First-principles data

Compound & Symmetry & Method & E_form [eV per atom] \\
\hline
cubic MgCu₄Sn & F4̄3m, no. 216 & DFT-r2SCAN & -0.1 \\